| compound | space group | theory | a [angstrom] | c lattice constant [angstrom] | mass per unit volume [g/cm^3] | average nearest-neighbor distance [angstrom] | minimum distance from H to its nearest neighbors [angstrom] | largest H–ligand distance in the first coordination shell [angstrom] |
|---|---|---|---|---|---|---|---|---|
| SrTiH4 | #166 | r²SCAN | 3.517 | 17.97 | 3.611 | 2.012 | 1.866 | 2.562 |